| crystal | symmetry | case | theory | length of the most stretched Al–As bond at 0% tensile strain [Å] | length of the most stretched Al–As bond at 1% tensile strain [Å] | length of the most stretched Al–As bond at 2.5% tensile strain [Å] | length of the most stretched Al–As bond at 5% tensile strain [Å] | length of the most stretched Al–As bond at 7.5% tensile strain [Å] | length of the most stretched Al–As bond at 10% tensile strain [Å] |
|---|---|---|---|---|---|---|---|---|---|
| AlAs | F-43m | uniaxial tension along [100] superimposed on a constant hydrostatic pressure of 4 GPa, other stress components relaxed, stress and strain relative to the hydrostatic state | DFT-r2SCAN | 2.419 | 2.421 | 2.425 | 2.433 | 2.444 | 2.455 |